Sc2RuNi (space group Fm-3m), (110) surface, 6.7 Å film / r2SCAN+rVV10 / average DOS within approximately ±0.2 eV of the Fermi level 0.636 states/eV per atom
(100) MnGe2 surface (space group I4/mcm), 11.7 Å thin film / r2SCAN+rVV10 / E_surf 1.55 J m-2